DFT results

BaPt2Si4 (space group I4/mmm, no. 139); DFT (r2SCAN); absorption of a small sphere in water (400 to 700 nm) 24 μm²/μm³; absorption of a small sphere in water (700 to 1350 nm) 5.7 μm²/μm³